cubic boron monoarsenide, C_As-H_i complex, charge -1, C3v symmetry, local vibrational mode: the 3rd highest of 7 found about its light atoms, 2-fold degenerate by DFT (r2SCAN) (remark: further local modes may be missing) → vibrational frequency in the harmonic approximation 870 1/cm, harmonic frequency calculated in the 64-atom host supercell with one k-point 886 1/cm, harmonic vibrational wavenumber after ¹²C → ¹³C isotopic substitution of the defect's C 850 1/cm
barium and tantalum co-doped HfO2, antipolar orthorhombic phase (Pbca), at 6.25% and 12.5% of cation sites, respectively, stress-free, one quasi-random Hf26Ta4Ba2O64 cell by r2SCAN+rVV10 → mean net Bader charge of Ta 3.02 e, mean net Bader charge of Hf 2.73 e, mean net Bader charge of Ba 1.53 e, mean net Bader charge of O -1.34 e
a Si dangling bond (backed by two O and one Si) with As in place of the Si near the interface of SiO2 on Si(001) (model 2), 0.9 Å into the amorphous SiO2 from interface 1 by hybrid DFT (HSE06) (remark: one site in one model; shallow levels aren't counted) → most stable charge state over the full Si bandgap 0.00 e
the aqueous cleavage of the B-O bond of [BF3-OSiH3]⁻ (a cluster model of borosilicate glass) by water (helped by H3PO4), 3 further explicit waters, etchant at 1 mol/L, an alternative to the lowest path found, dissociative path by ωB97M-V/C-PCM//B3LYP-D4 (remark: this method missed its lab check; rough, as a constrained structure stands in for a saddle) → Gibbs free energy of activation ΔG‡ at 25 °C for the greatest climb from the reactants or any previously reached minimum 147.1 kJ/mol
N2H4* → 2 NH2* step on Ru(0001) bearing an adlayer of 5.9 C2H5/nm², 1.02 nm² cell by r2SCAN+rVV10//rev-vdW-DF2 (remark: the same calculation in rev-vdW-DF2 missed its lab check on clean surfaces' barriers; any barrier to entering the layer is left out) → transition-state energy relative to the gas-phase reactant -0.27 eV
one Ir adatom at the triangular-microfaceted B step of the Ag(111) surface by r2SCAN+rVV10 (remark: this method missed its lab check on barriers; the adatom is metastable, as it's lower once it enters or rearranges the surface; functionals disagree on its spin) → terrace hopping barrier, upper terrace 0.022 eV, hop barrier for an adatom attached at the step's foot, moving along the step 0.545 eV, step-down diffusion barrier via the hopping mechanism, relative to the upper-edge site 0.642 eV, ESB for a descending hop (descent transition state relative to terrace transition state) 0.605 eV, step-descent barrier by exchange, from the upper step edge 0.000 eV, ESB for descent by exchange (descent transition state relative to terrace transition state) -0.037 eV
RuTi (space group Pm-3m), Cd migration by the vacancy mechanism, on Ti's site, paired with a vacancy of Ti by DFT (r2SCAN) (remark: not checked against measurements; an upper bound; activation energies built on it missed their lab check) → 3D migration barrier 2.54 eV, highest saddle-point energy for solute jumps, relative to the most stable solute–vacancy pair 2.25 eV
iridium(IV) oxide (IrO2) (space group P42/mnm), Co_O, rich limits set by the pure elements or spontaneous vacancies, ignoring other compounds by PBEsol on r2SCAN geometries (remark: not checked against measurements) → dissolution energy of Co from bulk Co (Ir-rich) 3.83 eV, dissolution energy of Co from bulk Co (O-rich) 5.16 eV